First-principles data

amorphous gallium zinc oxide with an atomic Ga:Zn ratio of 1:2, Zn atom (with a share of the trapped electrons; neighbours O at 1.94, 2.02 and 2.20 Å; nearest metal Ga at 2.60 Å; 1.49 Å from the defect) at an O vacancy (charge 0; the missing O was bonded to 1 Ga and 3 Zn; nearest metals Zn at 1.5 Å, Ga at 1.7 Å, Zn at 2.2 Å, Zn at 2.2 Å and Zn at 3.3 Å) by LAK on r²SCAN geometries (remark: such values missed their lab check; a learned potential made the glass) => ⁶⁷Zn quadrupolar coupling constant C_Q 22.5 MHz, quadrupolar asymmetry parameter η_Q 0.59
amorphous In-Zn oxide (In:Zn = 1:5), Zn atom (bonded to 4 O at 1.93 to 2.10 Å), defect-free, quenched sample 6 by r²SCAN (remark: such values missed their lab check; a learned potential made the glass) => ⁶⁷Zn quadrupolar coupling constant C_Q -23.5 MHz, quadrupolar asymmetry parameter η_Q 0.76
a-InGaZnO (In:Ga:Zn = 1:3:6), Zn atom (with a share of the trapped electrons; neighbours O at 1.93, 2.02 and 2.12 Å; nearest metal Zn at 2.51 Å; 2.54 Å from the defect) at interstitial H (charge -1; as a hydroxyl; nearest metals Zn at 2.5 Å, Ga at 2.5 Å, Zn at 2.5 Å, Ga at 2.7 Å and Zn at 3.0 Å) by r²SCAN (remark: such values missed their lab check; a learned potential made the glass; metals trap two of the electrons, and in HSE06 such forms are almost never as stable as charge +1; includes a lasting rearrangement of the glass) => ⁶⁷Zn quadrupolar coupling constant C_Q -19.5 MHz, quadrupolar asymmetry parameter η_Q 0.26
a-InGaZnO (In:Ga:Zn = 1:1:4), Zn atom (bonded to 4 O; 3.40 Å from the defect) at interstitial H (charge -1; as a hydroxyl; nearest metals Ga at 2.5 Å, Zn at 2.6 Å, Zn at 2.6 Å, Zn at 2.9 Å and Ga at 2.9 Å) by HSE06 on r²SCAN geometries (remark: such values missed their lab check; a learned potential made the glass; it may ionize in a larger cell; metals trap two of the electrons, and in HSE06 such forms are almost never as stable as charge +1) => ⁶⁷Zn quadrupolar coupling constant C_Q -14.0 MHz
amorphous indium zinc oxide with an atomic In:Zn ratio of 1:3, Zn atom (bonded to 4 O at 1.94 to 2.07 Å) (the lower in coupling of 2 such), defect-free, quenched sample 5 by r²SCAN (remark: such values missed their lab check; a learned potential made the glass) => ⁶⁷Zn quadrupolar coupling constant C_Q -15.5 MHz, quadrupolar asymmetry parameter η_Q 0.63
amorphous In-Zn oxide (In:Zn = 1:2), Zn atom (bonded to 4 O; 3.79 Å from the defect) at interstitial H (charge -1; as a hydroxyl; nearest metals In at 2.4 Å, Zn at 2.5 Å, Zn at 2.5 Å, In at 2.6 Å and Zn at 3.4 Å) by LAK on r²SCAN geometries (remark: such values missed their lab check; a learned potential made the glass; it may ionize in a larger cell; metals trap two of the electrons, and in HSE06 such forms are almost never as stable as charge +1) => ⁶⁷Zn quadrupolar coupling constant C_Q 18.2 MHz
amorphous In-Ga-Zn oxide (In:Ga:Zn = 2:1:2), Zn atom (bonded to 4 O; 3.63 Å from the defect) at interstitial H (charge -1; as a hydroxyl; nearest metals Zn at 2.5 Å, In at 2.8 Å, In at 3.0 Å, In at 3.1 Å and Zn at 3.2 Å) by HSE06 on r²SCAN geometries (remark: such values missed their lab check; a learned potential made the glass; metals trap two of the electrons, and in HSE06 such forms are almost never as stable as charge +1) => ⁶⁷Zn quadrupolar coupling constant C_Q -17.4 MHz
a-InGaZnO (In:Ga:Zn = 5:1:6), Zn atom (bonded to 4 O; 2.04 Å from the defect) at an O vacancy (charge 0; the missing O was bonded to 2 In and 2 Zn; nearest metals In at 1.8 Å, In at 1.9 Å, Zn at 2.0 Å, Zn at 2.6 Å and Ga at 3.7 Å) by LAK on r²SCAN geometries (remark: such values missed their lab check; a learned potential made the glass) => ⁶⁷Zn quadrupolar coupling constant C_Q -24.0 MHz
amorphous In-Ga-Zn oxide (In:Ga:Zn = 3:1:1), Zn atom (bonded to 4 O; 3.46 Å from the defect) at an O vacancy (charge 0; the missing O was bonded to 2 In and 1 Ga; nearest metals In at 1.6 Å, Ga at 1.7 Å, In at 2.2 Å, In at 3.1 Å and Zn at 3.5 Å) by r²SCAN (remark: such values missed their lab check; a learned potential made the glass) => ⁶⁷Zn quadrupolar coupling constant C_Q 22.8 MHz, quadrupolar asymmetry parameter η_Q 0.62
amorphous gallium zinc oxide with an atomic Ga:Zn ratio of 2:1, Zn atom (bonded to 4 O; 2.33 Å from the defect) at interstitial H (charge -1; as a hydroxyl; nearest metals Zn at 2.3 Å, Ga at 2.4 Å, Ga at 2.5 Å, Zn at 2.6 Å and Ga at 3.3 Å) by HSE06 on r²SCAN geometries (remark: such values missed their lab check; a learned potential made the glass; it may ionize in a larger cell; metals trap two of the electrons) => ⁶⁷Zn quadrupolar coupling constant C_Q 33.2 MHz
a-InGaZnO (In:Ga:Zn = 5:1:3), Zn atom (bonded to 5 O; to 4 O without the defect; 3.44 Å from the defect) at interstitial H (charge -1; as H on metal; nearest metals Zn at 1.7 Å, In at 1.9 Å, Zn at 2.6 Å, In at 3.2 Å and In at 3.3 Å) by r²SCAN (remark: such values missed their lab check; a learned potential made the glass; usually not the lowest form at this charge; includes a lasting rearrangement of the glass) => ⁶⁷Zn quadrupolar coupling constant C_Q -18.4 MHz, quadrupolar asymmetry parameter η_Q 0.65
amorphous Ga-Zn oxide (Ga:Zn = 1:5), Zn atom (bonded to 4 O and 1 H; to 4 O without the defect; 2.24 Å from the defect) at interstitial H (charge -1; as H on metal; nearest metals Zn at 1.7 Å, Ga at 1.8 Å, Zn at 2.2 Å, Zn at 3.0 Å and Zn at 3.1 Å) by HSE06 on r²SCAN geometries (remark: such values missed their lab check; a learned potential made the glass; usually not the lowest form at this charge; the sign means little, as η is near 1) => ⁶⁷Zn quadrupolar coupling constant C_Q 18.8 MHz
amorphous indium zinc oxide with an atomic In:Zn ratio of 1:1, Zn atom (bonded to 4 O; 3.51 Å from the defect) at interstitial H (charge -1; as a hydroxyl; nearest metals Zn at 2.4 Å, Zn at 2.5 Å, Zn at 2.8 Å, Zn at 2.8 Å and Zn at 2.8 Å) by LAK on r²SCAN geometries (remark: such values missed their lab check; a learned potential made the glass; it may ionize in a larger cell; metals trap two of the electrons, and in HSE06 such forms are almost never as stable as charge +1) => ⁶⁷Zn quadrupolar coupling constant C_Q 26.5 MHz
amorphous Ga-Zn oxide (Ga:Zn = 1:1), Zn atom (bonded to 4 O; 3.89 Å from the defect) at interstitial H (charge -1; as H on metal; nearest metals Zn at 1.6 Å, Zn at 1.8 Å, Ga at 3.1 Å, Ga at 3.2 Å and Zn at 3.3 Å) by HSE06 on r²SCAN geometries (remark: such values missed their lab check; a learned potential made the glass; usually not the lowest form at this charge; the sign means little, as η is near 1) => ⁶⁷Zn quadrupolar coupling constant C_Q -29.9 MHz
a-InGaZnO (In:Ga:Zn = 1:1:2), Zn atom (bonded to 4 O; to 3 O without the defect; 2.48 Å from the defect) at interstitial H (charge -1; as a hydroxyl; nearest metals Zn at 2.4 Å, Zn at 2.5 Å, Zn at 2.5 Å, Ga at 2.5 Å and Zn at 2.9 Å) by HSE06 on r²SCAN geometries (remark: such values missed their lab check; a learned potential made the glass; it may ionize in a larger cell; metals trap two of the electrons, and in HSE06 such forms are almost never as stable as charge +1) => ⁶⁷Zn quadrupolar coupling constant C_Q 24.1 MHz
a-InGaZnO (In:Ga:Zn = 2:1:3), Zn atom (bonded to 4 O; 2.83 Å from the defect) at an O vacancy (charge +2; the missing O was bonded to 3 In and 1 Zn; nearest metals In at 2.3 Å, In at 2.3 Å, In at 2.4 Å, Zn at 2.8 Å and Zn at 3.3 Å) by LAK on r²SCAN geometries (remark: such values missed their lab check; a learned potential made the glass) => ⁶⁷Zn quadrupolar coupling constant C_Q 27.9 MHz